Simulation summary

DFT-HSE06 run on Na2LaBiSeS3 (Pm, #6) (remark: doubtful: it includes the strain energy of another functional's geometry) finished: Na2LaBiS4–Na2LaBiSe4 mixing energy (P2/m endmembers as reference) = 10.29 meV per atom